DFT results

Calculations on Y2Ga2AlN5 (space group R3m) with HLE16 yield a hole mass (harmonic mean over directions) of 2.398 m_e.
With GGA-PBEsol, we obtain for monoclinic ordered KSi0.5Ge0.5H3 (space group Pm, No. 6) a hole mass (harmonic mean over directions) of 1.623 m_e, a shear modulus (Hill average) of 8.72 GPa, a Young's modulus (Hill average) of 21.52 GPa, a Poisson's ratio (Hill average) of 0.234 and a longitudinal speed of sound in a polycrystal of 3.576 km/s.
Calculations on cubic AlIrRuTi (space group F-43m, No. 216) with r2SCAN+rVV10 yield a hole mass (harmonic mean over directions) of 0.189 m_e.
Calculations on rhombohedral AlCdAsS (space group R3m, No. 160) with r²SCAN yield a hole mass (harmonic mean over directions) of 0.290 m_e.
Calculations on rhombohedral B7NSb6 (space group R3, No. 146) with r2SCAN+D4 yield a hole mass (harmonic mean over directions) of 0.850 m_e.
With GGA-PBEsol, we obtain for CsTlSiCl5Br (space group Imm2) (remark: doubtful) a hole mass (harmonic mean over directions) of 1.284 m_e.
Calculations on K2P2SO5 (space group Imm2) with LDA yield a hole mass (harmonic mean over directions) of 3.421 m_e.
Calculations on tetragonal AlAgSiSe4 (space group I-4, No. 82) with GGA-PBEsol yield a hole mass (harmonic mean over directions) of 0.974 m_e, a shear modulus (Hill average) of 20.82 GPa, a Young's modulus (Hill average) of 52.89 GPa, an elastic constant C11 of 55.83 GPa and an elastic constant C12 of 24.18 GPa.
Calculations on Li4Ba2Ca2Sb3As (space group Cm) with GGA-PBEsol (remark: doubtful: it relaxed to a cell whose proportions differ from the given one's by over 8%) yield a hole mass (harmonic mean over directions) of 0.164 m_e, a shear modulus (Hill average) of 29.44 GPa, a Young's modulus (Hill average) of 70.12 GPa, a highest zone-centre vibration of the computed cell of 396.1 cm⁻¹, an energy of mixing from Li2BaCaAs2 and Li2BaCaSb2 in the P-3m1 structure of 10.02 meV/atom and a Poisson's ratio (Hill average) of 0.191.
Calculations on orthorhombic ordered Ga0.75Al0.25As0.5Sb0.5 (space group Cmm2, No. 35) with r²SCAN yield a hole mass (harmonic mean over directions) of 0.116 m_e.
Calculations on MgP2 (space group I4122) with HLE17 yield a hole mass (harmonic mean over directions) of 0.513 m_e.
With r²SCAN, we obtain for rhombohedral RhNaSe2 (space group R3m, No. 160) (remark: doubtful: two programs disagree under PBEsol) a hole mass (harmonic mean over directions) of 1.823 m_e.
With PBEsol+D3(BJ), we obtain for monoclinic HgCdMgTe3 (space group Cm, No. 8) a hole mass (harmonic mean over directions) of 0.154 m_e.
With LDA+U, we obtain for cubic HfMg6O8 (space group Fm-3m, No. 225) (remark: doubtful) a hole mass (harmonic mean over directions) of 1.859 m_e.
Calculations on triclinic In2YCsBr3Cl3 (space group P1, No. 1) with GGA-PBEsol (remark: doubtful) yield a hole mass (harmonic mean over directions) of 1.249 m_e.
With r²SCAN, we obtain for KSnAs (space group P3m1) a hole mass (harmonic mean over directions) of 0.382 m_e.